ZrPd₁₂Sn₃ (space group P4/mmm) / DFT (r2SCAN) / colour CIELAB (L*) 84 / colour CIELAB (a*) -2 / colour CIELAB (b*) 3 / colour CIELAB (C*) 3
BaZn₂Sn₂ (space group P4/nmm) / DFT (r2SCAN) / colour CIELAB (L*) 79 / colour CIELAB (a*) -2 / colour CIELAB (b*) -3 / colour CIELAB (C*) 3
ScTiIr₂ (space group P4/mmm) / DFT (r2SCAN) / colour CIELAB (L*) 74 / colour CIELAB (a*) 2 / colour CIELAB (b*) 0.00 / colour CIELAB (C*) 2
LaNi₃Zn₂ (space group P6/mmm) / DFT (r2SCAN) / colour CIELAB (L*) 79 / colour CIELAB (a*) 4 / colour CIELAB (b*) 9 / colour CIELAB (C*) 10
Pd₉AgZn₂ (space group P4/mmm) / DFT (r2SCAN) / colour CIELAB (L*) 84 / colour CIELAB (a*) 1 / colour CIELAB (b*) 1 / colour CIELAB (C*) 2
Cu₁₃Zn₃ (space group P6̄m2) / DFT (r2SCAN) / colour CIELAB (L*) 90 / colour CIELAB (a*) 1 / colour CIELAB (b*) 9 / colour CIELAB (C*) 10
BaCuSn₄ (space group Cmcm) / DFT (r2SCAN) / colour CIELAB (L*) 86 / colour CIELAB (a*) 1 / colour CIELAB (b*) 2 / colour CIELAB (C*) 2
HfNi15Si4 (space group P4/mmm) / DFT (r2SCAN) / colour CIELAB (L*) 84 / colour CIELAB (a*) -1 / colour CIELAB (b*) 9 / colour CIELAB (C*) 9
Co₂Ga₃ (space group P3̄m1) / DFT (r2SCAN) / colour CIELAB (L*) 68 / colour CIELAB (a*) 2 / colour CIELAB (b*) 0.00 / colour CIELAB (C*) 2
LuRu₄B₄ (space group I4₁/acd) / DFT (r2SCAN) / colour CIELAB (L*) 79 / colour CIELAB (a*) -1 / colour CIELAB (b*) 3 / colour CIELAB (C*) 3
SrMg₄In₄ (space group P4₂/nmc) / DFT (r2SCAN) / colour CIELAB (L*) 88 / colour CIELAB (a*) 0.00 / colour CIELAB (b*) 0.00 / colour CIELAB (C*) 0.00
Ni3PdSi4 (space group P21/m) / DFT (r2SCAN) / colour CIELAB (L*) 76 / colour CIELAB (a*) -2 / colour CIELAB (b*) 2 / colour CIELAB (C*) 3
γ-TiH (space group P42/mmc) / DFT (r2SCAN) / colour CIELAB (L*) 75 / colour CIELAB (a*) 2 / colour CIELAB (b*) -5 / colour CIELAB (C*) 6
MgHfCo₄ (space group F4̄3m) / DFT (r2SCAN) / colour CIELAB (L*) 80 / colour CIELAB (a*) 4 / colour CIELAB (b*) 4 / colour CIELAB (C*) 5
BaIr₂Ge₂ (space group Fddd) / DFT (r2SCAN) / colour CIELAB (L*) 69 / colour CIELAB (a*) -3 / colour CIELAB (b*) 1 / colour CIELAB (C*) 3
TaNiTe₂ (space group Pmna) / r2SCAN+rVV10 / colour CIELAB (L*) 71 / colour CIELAB (a*) -2 / colour CIELAB (b*) 2 / colour CIELAB (C*) 3
Ag₆Ga₅ (space group C2/m) / DFT (r2SCAN) / colour CIELAB (L*) 92 / colour CIELAB (a*) 0.00 / colour CIELAB (b*) 1 / colour CIELAB (C*) 1
ScRhGa3 (space group Pm-3m) / DFT (r2SCAN) / colour CIELAB (L*) 76 / colour CIELAB (a*) 1 / colour CIELAB (b*) 4 / colour CIELAB (C*) 4
MnNi₉Ga₂ (space group P4/mmm) / DFT (r2SCAN) / colour CIELAB (L*) 84 / colour CIELAB (a*) 1 / colour CIELAB (b*) 4 / colour CIELAB (C*) 4
Mn₂FeSi (space group Pmmm) / DFT (r2SCAN) / colour CIELAB (L*) 81 / colour CIELAB (a*) -2 / colour CIELAB (b*) 4 / colour CIELAB (C*) 5
SrNi₃Au₂ (space group P6/mmm) / DFT (r2SCAN) / colour CIELAB (L*) 80 / colour CIELAB (a*) -1 / colour CIELAB (b*) 3 / colour CIELAB (C*) 3
TbAl (space group Pbcm) / DFT (r2SCAN) / colour CIELAB (L*) 78 / colour CIELAB (a*) 0.00 / colour CIELAB (b*) 5 / colour CIELAB (C*) 5
Ag₂Se (space group Fm3̄m) / DFT (r2SCAN) / colour CIELAB (L*) 59 / colour CIELAB (a*) 3 / colour CIELAB (b*) 6 / colour CIELAB (C*) 6
Sc₃ZnC (space group Pm3̄m) / DFT (r2SCAN) / colour CIELAB (L*) 76 / colour CIELAB (a*) -8 / colour CIELAB (b*) -5 / colour CIELAB (C*) 9